First-principles data

r²SCAN+rVV10 gives Rh_4 on clean α-MoO3(010) (best structure from the search, no reaction with the substrate) (remark: this method missed its lab check; an atom lies within the surface) a binding energy per atom against isolated adatoms (positive if bound) of 0.38 eV, an energy per atom relative to the bulk metal of 1.92 eV, a binding energy per atom against free atoms (positive if bound) of 3.87 eV and an energy to split into adsorbed clusters of 2 and 2 atoms of 0.67 eV.

CCSD(T)//PBE0-D3(BJ) predicts that the gas-phase reaction [Mg(OMe)2]2 → 2 Mg(OMe)2 (remark: not checked against measurements) has a dissociation enthalpy at 298 K of 282.3 kJ/mol.

BEEF-vdW on rev-vdW-DF2 geometries gives an ordered monolayer of the thiol C2H6S (R-SH → RS* + ½ H2, R = ethyl) on bare Ta(110) (3.72 molecules per nm², 2 per cell) (remark: not checked against measurements) a reaction energy per molecule (from the uncoated surface and the gas, negative if favourable) of -2.65 eV and a work function of the uncoated surface of 5.01 eV.

CCSD(T)//ωB97X-D3(BJ) predicts that the gas-phase dissociative electron attachment e⁻ + SeMe(NHMe) → Se(NHMe)⁻ + CH3 (remark: not checked against measurements) has a thermochemical threshold energy at 0 K of 0.86 eV.